crystal & space group & system & functional & cleaving energy [J/m^2] \\
\hline
PtS$_2$Cl$_2$ & C2/m, #12 & two-dimensional crystal, 3-layer slab & SevenNet-l3i5+D3(BJ) (machine-learned potential) & 0.24 \\